Crystal & Symmetry & System & Functional & Result \\
\hline
PtSn₂S₆ & C2/m & nanosheet, N = 2 layers & rev-vdW-DF2 & direction-averaged hole mass mh (harmonic mean) 0.502 mₑ \\
Nb2FePd & P4/mmm & - & PBEsol+DMFT & largest lasting magnetic moment of any d shell in the paramagnetic regime 0.448 μB; largest instantaneous d-shell moment m_inst 1.808 μB \\